{"compound": "monoclinic La2NiAg", "space_group": "No. 11", "system": "neutral Ag-on-La antisite (Ag_La) (next to 3 Ag and 4 Ni), 32-atom supercell, referenced to the pure elements", "method": "r2SCAN+SOC", "remark": "doubtful: it includes the strain energy of another functional's geometry", "energy of formation [eV]": 1.0}
{"compound": "hexagonal Ti5Ge3", "space_group": "No. 193", "system": "W on the Ti site (W_Ti) (8-fold site), 1/20 substitution", "method": "r2SCAN+SOC", "remark": "doubtful: it includes the strain energy of another functional's geometry", "energy of substitution [eV]": 1.1}
{"compound": "(0001) hexagonal Fe3As surface", "space_group": "No. 194", "system": "t_film = 10.5 Å", "method": "r2SCAN", "avg. NN distance rNN [Å]": 2.534, "slab thickness between the outermost nuclei [Å]": 8.891, "minimum atomic pair distance r_min [Å]": 2.472}
{"compound": "trigonal Ti8C3P2N3", "space_group": "No. 164", "system": "As on the P site (As_P), dopant: As, 25%", "method": "SOGGA", "density of electronic states g(E) within roughly 0.4 eV on either side of the Fermi level [states/eV per atom]": 0.351}
{"compound": "orthorhombic YMn2PN", "space_group": "No. 63", "system": "Lu on the Y site (Lu_Y), 1/6 substitution", "method": "r2SCAN", "remark": "doubtful: it relaxed to a cell whose proportions differ from the given one's by over 8%", "density of electronic states g(E) within roughly 0.4 eV on either side of the Fermi level [states/eV per atom]": 0.446, "spin polarization near the Fermi level [%]": 9.76, "total spin magnetic moment of the cell [μ_B]": 30.81, "maximum local spin moment [μ_B]": 2.440}
{"compound": "(100) tetragonal CaZrV2O8 surface", "space_group": "No. 119", "system": "t_film = 10.5 Å", "method": "LDA+U", "valence band maximum below the vacuum level [eV]": 7.5}
{"compound": "(11-20) rhombohedral Ga3AlP2Sb2 surface", "space_group": "No. 160", "system": "t_film = 6.1 Å", "method": "r2SCAN", "avg. NN distance rNN [Å]": 2.424, "slab thickness between the outermost nuclei [Å]": 4.915, "minimum atomic pair distance r_min [Å]": 2.317}
{"compound": "ZrV3Ni8Ga4", "space_group": "Pm-3m", "method": "PBEsol", "heat of formation [eV atom⁻¹]": -0.4}
{"compound": "Si", "space_group": "C2/m", "system": "neutral Si vacancy (site 2 of 3), 54-atom cell, from the pure elements", "method": "PBEsol", "remark": "doubtful", "energy of formation [eV]": 3.4}
{"compound": "(100) tetragonal CaPtAuAl2 surface", "space_group": "No. 129", "system": "t_film = 8.6 Å", "method": "HISS+SOC", "remark": "doubtful: it includes the strain energy of another functional's geometry", "surface energy γ [J m⁻²]": 1.1}
{"compound": "(11-20) trigonal LaAlWO6 surface", "space_group": "No. 149", "system": "t_film = 7.6 Å", "method": "HSE06", "electron affinity [eV]": 3.3}
{"compound": "orthorhombic Y5AgZn2", "space_group": "No. 69", "system": "Lu on the Y site (Lu_Y) (15-fold site), 1/20 substitution", "method": "r2SCAN", "energy of substitution [eV]": 0.1}
{"compound": "rhombohedral MgCdSe2", "space_group": "No. 166", "method": "PBEsol", "mean atomic volume [Å3/atom]": 21}
{"compound": "Sr2PdCu4Sb3", "space_group": "C222", "method": "LDA", "density of electronic states g(E) within roughly 0.4 eV on either side of the Fermi level [states/eV per atom]": 0.290}
{"compound": "(11-20) trigonal Sr2TeBr2 surface", "space_group": "No. 164", "system": "t_film = 9.5 Å", "method": "TASK", "valence band maximum below the vacuum level [eV]": 5.2}
{"compound": "cubic Fe7Pt", "space_group": "No. 229", "method": "r2SCAN", "density of electronic states g(E) within roughly 0.4 eV on either side of the Fermi level [states/eV per atom]": 0.522, "spin polarization near the Fermi level [%]": -51.11, "maximum local spin moment [μ_B]": 2.949}